{"compound": "TaSi3Ge4", "space_group": "P-43m", "method": "LDA", "formation energy [eV atom⁻¹]": 0.4}
{"compound": "trigonal AlGaIn2O4", "space_group": "P-31m, #162", "method": "PBEsol", "formation energy [eV atom⁻¹]": -1.9}
{"compound": "rhombohedral BiSb3S3Te3", "space_group": "R3m, #160", "method": "rVV10", "remark": "doubtful: it includes the strain energy of another functional's geometry", "formation energy [eV atom⁻¹]": -0.2}
{"compound": "orthorhombic HZO", "space_group": "Pmmn, #59", "method": "PBE", "remark": "doubtful: it includes the strain energy of another functional's geometry", "formation energy [eV atom⁻¹]": -3.5}
{"compound": "tetragonal CrVNd2O6", "space_group": "P4/mmm, #123", "method": "PBE", "formation energy [eV atom⁻¹]": -2.7}
{"compound": "Pd3Cu3Sn2", "space_group": "R-3m", "method": "MACE-MPA-0 (machine-learned potential)", "formation energy [eV atom⁻¹]": -0.3}
{"compound": "hexagonal PdSc2O3S", "space_group": "P-6m2, #187", "method": "PBE", "remark": "doubtful: it includes the strain energy of another functional's geometry", "formation energy [eV atom⁻¹]": -2.0}
{"compound": "MgZnO2", "space_group": "P3m1", "method": "PBEsol", "formation energy [eV atom⁻¹]": -2.1}
{"compound": "WAs2", "space_group": "I4/mmm", "method": "PBE", "formation energy [eV atom⁻¹]": 0.2}
{"compound": "monoclinic PtTa3Si4", "space_group": "Pm, #6", "method": "r2SCAN", "formation energy [eV atom⁻¹]": -0.3}
{"compound": "triclinic Pb4AsTe2Br", "space_group": "P1, #1", "system": "ordered variant in P1", "method": "PET-OMAD-S (machine-learned potential)", "formation energy [eV atom⁻¹]": -0.4}
{"compound": "trigonal Si4Ge2CSn", "space_group": "P3m1, #156", "system": "ordered, space group P3m1, 27% unlike pairs", "method": "PBE", "formation energy [eV atom⁻¹]": 0.4}